Calculated properties

Compound; Space group; System; Functional; Result
BrHK₂S; P2₁/m; (010) slab, film thickness 9.6 Å; HSE12s; ionization energy 5.63 eV
platinum palladium telluride (Pt₃PdTe₈); C2/m; point defect V(Te)× (site 2 of 3), 36-atom simulation cell; HSE06; density of states within about 0.4 eV of the Fermi level 0.332 states/eV per atom